GaN, nearest-neighbor As_N–Ca_Ga pair, charge 0, spin 1/2, about C3v symmetry, nucleus: Ga with 4 N at 1.96 to 1.97 Å, 3.12 Å from the atom with the most spin | r²SCAN on HSE06 geometries | ⁶⁹Ga quadrupole coupling constant: 1.47 MHz | Voronoi spin population of the atom: 0.001 electrons